Simulation summary

FeMnB₂ (I4₁md) by DFT-r2SCAN (remark: doubtful: it includes the strain energy of another functional's geometry) -> ΔH_mix relative to MnB (I41/amd) and FeB (I41/amd) -31.35 meV per atom